Calculated properties

| Compound | Case | Method | Lowest energy found relative to the nearest-neighbour configuration for defects 4.54 Å apart in charge state -3 [eV] |
|---|---|---|---|
| monoclinic HfO$_2$ | pair made of a Sr atom occupying a Hf lattice site and a Sc atom occupying a Hf lattice site | DFT (r2SCAN) | -0.07 |